{"compound": "Cu₅PdCl₁₂", "space_group": "No. 2", "method": "r2SCAN+rVV10", "formation energy [eV per atom]": -0.78}